Simulation summary

PBEsol on HSE06 geometries run on zinc-blende GaAs (space group F-43m), As on Ga's site next to Sn on Ga's site, charge 0, spin 1/2, about Cs symmetry, nucleus: As with 4 Ga at 2.44 to 2.45 Å, 5.56 Å from the atom with the most spin (remark: the isotropic part lacks core polarization; in a test radical the isotropic part was over 25% off the all-electron value) finished: isotropic hyperfine coupling to arsenic-75 = 42.7 MHz, axial hyperfine interaction parameter b for ⁷⁵As (where A∥ = a + 2b) = 3.81 MHz